First-principles data

With r²SCAN+rVV10, we obtain for the reaction SiH3(NiPr2) → SiH3* + NiPr2* (dissociative adsorption) on InP(110) clean surface (1.47 nm² cell) a d_Si-P (new bond, final state) of 2.23 Å and a d_N-In (new bond, final state) of 2.09 Å.